Calculated properties

Task: estimate the RPBE//rev-vdW-DF2 result for H transfer to the surface (SiH₂I₂* → SiHI₂* + H*) on the Si-terminated (112) slab of tetragonal WSi₂ with a preadsorbed I layer of 5.6 atoms nm⁻² (surface cell area 1.24 nm²) (remark: not checked against measurements; the surface itself rearranges; the layer rearranges into a higher form than its reference, and a lower one may exist; the layer has a lower arrangement that the search missed; may include a further rebuilding of the surface).
Answer: reaction energy at infinite separation of the adsorbed species 1.36 eV

Task: estimate the RPBE//rev-vdW-DF2 result for the reaction HCl* → Cl* + H* on Si-terminated PtSi(011) (axes b < a < c) precovered with 10.1 Si per nm² (surface cell area 1.58 nm²) (remark: not checked against measurements).
Answer: reaction energy at infinite separation of the adsorbed species -1.64 eV

Task: estimate the optB88-vdW//rev-vdW-DF2 result for the reaction CH3CH2OH* → CH3CH2O* + H* on Ir(111) precovered with 2.5 Me-amd per nm² (1.61 nm² cell, Me-amd: N,N'-dimethylacetamidinate) (remark: not checked against measurements).
Answer: reaction energy at infinite separation of the adsorbed species 0.18 eV

Q: What does optB88-vdW//rev-vdW-DF2 give for Al(CH₃)₂ClF* → Al(CH₃)₂Cl* + F* on the Al-terminated D0₂₃ ZrAl₃(110) surface (remark: this method puts whole depositions too far uphill)?
A: The reaction energy at infinite separation of the adsorbed species is 0.27 eV.

Task: estimate the RPBE//rev-vdW-DF2 result for the surface dissociation step CH₃CCHC(CH₃)O* + * → CH₃C(O)CHCCH₂* + H* on Al/Ru-terminated RuAl(110) (remark: not checked against measurements).
Answer: reaction energy at infinite separation of the adsorbed species -0.27 eV

Task: estimate the rev-vdW-DF2 result for adsorbed H₂ reacting with adsorbed I to give adsorbed HI and adsorbed H on Si-terminated HfSi(210) (axes b < c < a) (remark: not checked against measurements).
Answer: reaction energy at infinite separation of the adsorbed species 1.22 eV

Q: What does rev-vdW-DF2 give for the reaction Al(Me-amd)(C2H5)2* → Al(Me-amd)(C2H5)* + C2H5* on Al-terminated NiAl(100) (Me-amd: N,N'-dimethylacetamidinate) (remark: this method puts whole depositions too far uphill; a bond is so stretched that an adsorbate may be little more than its pieces)?
A: The reaction energy at infinite separation of the adsorbed species is -0.61 eV.

Q: What does optB88-vdW//rev-vdW-DF2 give for the reaction Si(CH3)2(N(C(CH3)(NCH(CH3)2))(CH(CH3)2))* → iPr-amd* + Si(CH3)2* on Co(0001) (iPr-amd: N,N'-diisopropylacetamidinate) (remark: not checked against measurements)?
A: The reaction energy at infinite separation of the adsorbed species is -0.21 eV.